Computed values

We ran r2SCAN on Ag4SeF (P2_1/m, #11) and found that its Ag 4d electron count per atom (filled states) is 9.8, its occupied Ag 4d band center relative to the Fermi level is -3.82 eV, its Se 4p electron count per atom (filled states) is 4.8, its occupied Se 4p band center relative to the Fermi level is -2.77 eV, its F 2p electron count per atom (filled states) is 5.7 and its occupied F 2p band center relative to the Fermi level is -4.29 eV.

When Cs3Hg2Cl2F5 (I4/mmm, #139) is calculated with r2SCAN+rVV10, the Cs 5p electron count per atom (filled states) is 6.0, the band center ε_5p − E_VBM of occupied Cs states is -6.08 eV, the Hg 5d electron count per atom (filled states) is 9.9, the band center ε_5d − E_VBM of occupied Hg states is -4.61 eV, the Cl 3p electron count per atom (filled states) is 5.7 and the band center ε_3p − E_VBM of occupied Cl states is -1.61 eV.

We ran r2SCAN on Ca2MgIr2 (Immm, #71) and found that its Ir 5d electron count per atom (filled states) is 8.6 and its occupied Ir 5d band center relative to the Fermi level is -2.25 eV.

When KSeO3F (P-3m1, #164) is calculated with r2SCAN, the K 3p electron count per atom (filled states) is 6.0, the band center ε_3p − E_VBM of occupied K states is -10.44 eV, the Se 4p electron count per atom (filled states) is 1.4, the band center ε_4p − E_VBM of occupied Se states is -5.01 eV, the O 2p electron count per atom (filled states) is 4.9 and the band center ε_2p − E_VBM of occupied O states is -1.79 eV.

When C7H12O4 (P-1, #2) is calculated with r2SCAN+rVV10, the C 2p electron count per atom (filled states) is 2.7, the band center ε_2p − E_VBM of occupied C states is -4.45 eV, the H 1s electron count per atom (filled states) is 0.6, the band center ε_1s − E_VBM of occupied H states is -4.87 eV, the O 2p electron count per atom (filled states) is 4.7 and the band center ε_2p − E_VBM of occupied O states is -3.54 eV.

We ran r2SCAN on Sc7Cu2Te2 (Imm2, #44) and found that its Te 5p electron count per atom (filled states) is 4.6 and its occupied Te 5p band center relative to the Fermi level is -4.37 eV.

When Sr3Hf2TiO9 (P-3m1, #164) is calculated with r2SCAN, the Hf 5d electron count per atom (filled states) is 1.8, the band center ε_5d − E_VBM of occupied Hf states is -3.16 eV, the Ti 3d electron count per atom (filled states) is 1.9, the band center ε_3d − E_VBM of occupied Ti states is -3.16 eV, the O 2p electron count per atom (filled states) is 5.1 and the band center ε_2p − E_VBM of occupied O states is -2.05 eV.

When RbTlGeSeS2 (C2/m, #12) is calculated with r2SCAN+rVV10, the Rb 4p electron count per atom (filled states) is 6.0, the band center ε_4p − E_VBM of occupied Rb states is -10.53 eV, the Tl 6s electron count per atom (filled states) is 1.9, the band center ε_6s − E_VBM of occupied Tl states is -4.05 eV, the Tl 6p electron count per atom (filled states) is 1.0 and the Ge 4s electron count per atom (filled states) is 1.2.

We ran r2SCAN on Rb2Bi2Ga2O7 (P-3m1, #164) and found that its Ga 4s electron count per atom (filled states) is 0.5, its band center ε_4s − E_VBM of occupied Ga states is -4.87 eV, its Ga 4p electron count per atom (filled states) is 0.8, its band center ε_4p − E_VBM of occupied Ga states is -2.65 eV, its O 2p electron count per atom (filled states) is 5.0 and its band center ε_2p − E_VBM of occupied O states is -1.37 eV.

We ran r2SCAN on Sc8CoAg2 (C2/m) and found that its Sc 3d electron count per atom (filled states) is 1.9, its occupied Sc 3d band center relative to the Fermi level is -1.20 eV, its Co 3d electron count per atom (filled states) is 7.9, its occupied Co 3d band center relative to the Fermi level is -2.09 eV, its Ag 4d electron count per atom (filled states) is 9.7 and its occupied Ag 4d band center relative to the Fermi level is -5.44 eV.

We ran r2SCAN on YVFe11 (Imm2) and found that its Y 4d electron count per atom (filled states) is 2.4, its occupied Y 4d band center relative to the Fermi level is -2.33 eV, its V 3d electron count per atom (filled states) is 3.9, its occupied V 3d band center relative to the Fermi level is -2.20 eV, its Fe 3d electron count per atom (filled states) is 6.8 and its occupied Fe 3d band center relative to the Fermi level is -2.49 eV.

When CoPt4 (R-3m, #166) is calculated with r2SCAN, the Co 3d electron count per atom (filled states) is 7.6, the occupied Co 3d band center relative to the Fermi level is -2.67 eV, the Pt 5d electron count per atom (filled states) is 9.0 and the occupied Pt 5d band center relative to the Fermi level is -3.52 eV.

We ran r2SCAN on Y3Ir2PtIn3 (P-62m, #189) and found that its In 5s electron count per atom (filled states) is 1.1, its occupied In 5s band center relative to the Fermi level is -6.11 eV, its In 5p electron count per atom (filled states) is 2.2 and its occupied In 5p band center relative to the Fermi level is -2.94 eV.

When K2Cu2US4 (C2/m, #12) is calculated with r2SCAN, the K 3p electron count per atom (filled states) is 6.0, the band center ε_3p − E_VBM of occupied K states is -14.86 eV, the Cu 3d electron count per atom (filled states) is 9.7, the band center ε_3d − E_VBM of occupied Cu states is -2.57 eV, the U 6d electron count per atom (filled states) is 2.5 and the U 5f electron count per atom (filled states) is 2.9.

When Ta6Mo5Ni (Immm, #71) is calculated with r2SCAN, the Ta 5d electron count per atom (filled states) is 3.9, the occupied Ta 5d band center relative to the Fermi level is -2.34 eV, the Mo 4d electron count per atom (filled states) is 5.4, the occupied Mo 4d band center relative to the Fermi level is -2.18 eV, the Ni 3d electron count per atom (filled states) is 8.7 and the occupied Ni 3d band center relative to the Fermi level is -2.41 eV.

We ran r2SCAN on Pd3In2Ga2 (Immm) and found that its Pd 4d electron count per atom (filled states) is 9.3, its occupied Pd 4d band center relative to the Fermi level is -3.61 eV, its In 5s electron count per atom (filled states) is 1.0, its occupied In 5s band center relative to the Fermi level is -6.46 eV, its In 5p electron count per atom (filled states) is 2.0 and its occupied In 5p band center relative to the Fermi level is -3.77 eV.

When SrPd2InGe (P4/nmm, #129) is calculated with r2SCAN, the Ge 4s electron count per atom (filled states) is 1.5, the occupied Ge 4s band center relative to the Fermi level is -8.88 eV, the Ge 4p electron count per atom (filled states) is 3.1 and the occupied Ge 4p band center relative to the Fermi level is -3.08 eV.

When Cs3U2O6(PO4) (C2/c, #15) is calculated with r2SCAN, the Cs 5p electron count per atom (filled states) is 5.9, the band center ε_5p − E_VBM of occupied Cs states is -6.72 eV, the U 6d electron count per atom (filled states) is 1.7, the band center ε_6d − E_VBM of occupied U states is -3.12 eV, the U 5f electron count per atom (filled states) is 2.5 and the band center ε_5f − E_VBM of occupied U states is -1.61 eV.

We ran r2SCAN on YNiAl (P-62m, #189) and found that its Y 4d electron count per atom (filled states) is 2.2, its occupied Y 4d band center relative to the Fermi level is -2.20 eV, its Ni 3d electron count per atom (filled states) is 8.9, its occupied Ni 3d band center relative to the Fermi level is -1.91 eV, its Al 3p electron count per atom (filled states) is 2.3 and its occupied Al 3p band center relative to the Fermi level is -2.60 eV.

We ran r2SCAN on HfTiAs2 (P-3m1, #164) and found that its Hf 5d electron count per atom (filled states) is 3.1, its Ti 3d electron count per atom (filled states) is 2.9, its occupied Ti 3d band center relative to the Fermi level is -2.48 eV, its As 4s electron count per atom (filled states) is 1.5, its occupied As 4s band center relative to the Fermi level is -11.91 eV and its As 4p electron count per atom (filled states) is 3.8.

When Y2Rh3PtGe4 (P-4m2, #115) is calculated with r2SCAN, the Ge 4s electron count per atom (filled states) is 1.3, the occupied Ge 4s band center relative to the Fermi level is -9.49 eV, the Ge 4p electron count per atom (filled states) is 2.8 and the occupied Ge 4p band center relative to the Fermi level is -3.83 eV.

When C18H12N2O4Zn (P-1, #2) is calculated with r2SCAN+rVV10, the N 2p electron count per atom (filled states) is 3.6, the band center ε_2p − E_VBM of occupied N states is -4.40 eV, the H 1s electron count per atom (filled states) is 0.7, the band center ε_1s − E_VBM of occupied H states is -5.82 eV, the Zn 3d electron count per atom (filled states) is 10 and the band center ε_3d − E_VBM of occupied Zn states is -3.92 eV.

When Ca4RuSn (C2/c) is calculated with r2SCAN, the Ru 4d electron count per atom (filled states) is 8.0, the occupied Ru 4d band center relative to the Fermi level is -1.57 eV, the Sn 5s electron count per atom (filled states) is 1.7, the occupied Sn 5s band center relative to the Fermi level is -7.19 eV, the Sn 5p electron count per atom (filled states) is 4.4 and the occupied Sn 5p band center relative to the Fermi level is -1.70 eV.

When CuPdO2 (Pmna, #53) is calculated with r2SCAN+U, the Cu 3d electron count per atom (filled states) is 9.2, the band center ε_3d − E_VBM of occupied Cu states is -4.00 eV, the Pd 4d electron count per atom (filled states) is 8.6, the band center ε_4d − E_VBM of occupied Pd states is -2.05 eV, the O 2p electron count per atom (filled states) is 5.0 and the band center ε_2p − E_VBM of occupied O states is -4.23 eV.